Simulation summary

- Al vacancy near the interface of Si3N4 deposited on the polar faces of Al0.25Ga0.75N, IF 1, metal-face (0001) Al0.25Ga0.75N against Si3N4, depth 5.8 Å in Al0.25Ga0.75N, NN: 4 N: HSE (remark: one site in one model; a metastable level; the defect moves or rebonds away from this site; this method missed its lab check; includes rebonding) vertical level above valence band of Al0.25Ga0.75N (charge +3 to +2) 2.19 eV, relaxation energy after the vertical transition (charge +3 to +2) 1.01 eV, mass-weighted displacement ΔQ between the charge states (+3/+2) 9.8 amu^½ Å